| compound | space group | theory | bulk modulus [GPa] |
|---|---|---|---|
| CdMg$_3$ZnS$_2$Te$_3$ | #8 | PET-OMAD-S+D3(BJ) (machine-learned potential) | 49 |